the elementary step cyclo[C(C(CH$_3$)$_2$)CHCHC(CH$_3$)(O)CHCH]* + O* -> cyclo[C(C(CH$_2$)(CH$_3$))CHCHC(CH$_3$)(O)CHCH]* + OH* on the Ru(10-11) surface was studied in rev-vdW-DF2, where its C-H separation at the saddle point for the dissociating bond equals 1.43 Å, its transition-state H–O distance for the bond being formed equals 1.17 Å, its magnitude of the imaginary vibrational wavenumber at the saddle point, slab kept rigid equals 1147 cm-1, its net adsorbate charge at the transition state from Bader analysis equals -1.51 e and its zero-point vibrational energy correction to the forward reaction barrier equals -0.11 eV.